DFT results

Crystal, System, Theory, Remark, Result
α-cristobalite SiO₂(101) with 4.9 single Si-OH groups per nm², "reaction O-Hf(C5H5)(NMe2)2* + NH3 → O-Hf(C5H5)(NH2)(NMe2)* + HNMe2 (co-reactant's ligand exchange; following O-H* + HfCp(NMe2)3 → O-Hf(C5H5)(NMe2)2* + HNMe2; the grafted Hf is bonded to one O of the surface), 1.63 nm² simulation cell", transition-state theory on ωB97M-V//r²SCAN+rVV10, r2SCAN+rVV10 missed its lab check on barriers; a higher saddle may lie on the way; a lower path may exist, "log10 of the rate of crossing the barrier in s⁻¹ (from the gas at 1 Torr, per free site, 100 °C) -4.1; log10 of the rate of crossing the barrier in s⁻¹ (from the gas at 1 Torr, per free site, 200 °C) -2.8; log10 of the rate of crossing the barrier in s⁻¹ (from the gas at 1 Torr, per free site, 300 °C) -2.0; log10 of the rate of crossing the barrier in s⁻¹ (from the gas at 1 Torr, per free site, 400 °C) -1.3; log10 of the rate constant of crossing the barrier in s⁻¹ (from the adsorbed state, 100 °C) -1.6; log10 of the rate constant of crossing the barrier in s⁻¹ (from the adsorbed state, 200 °C) 1.3"
"clean Ge(001)-2×1, strained by +1.5% in its plane", "reaction SiH3CH3(g) → SiH2CH3* + H* (dissociative adsorption) at the two atoms of one dimer (bare Ge and bare Ge), 2.64 nm² cell", transition-state theory on RPBE//r²SCAN+rVV10, r2SCAN+rVV10 missed its lab check on barriers, "log10 of the rate of crossing the barrier in s⁻¹ (from the gas at 1 Torr, per free site, 300 °C) -4.9; log10 of the rate of crossing the barrier in s⁻¹ (from the gas at 1 Torr, per free site, 400 °C) -3.9; log10 of the rate of crossing the barrier in s⁻¹ (from the gas at 1 Torr, per free site, 500 °C) -3.1"